First-principles data

compound & symmetry & functional & energy separation to the next valence band of the same spin [eV] \\
\hline
C$_{11}$H$_{9}$ClCuN$_{9}$ & P2$_{1}$/m & r2SCAN+rVV10 & 0.00 \\